1. Pt3Ag (space group R-3m), (11-20) surface, 8.3 Å film: HSE06 density of states N(E) averaged over approximately EF ± 0.2 eV 0.610 states/eV per atom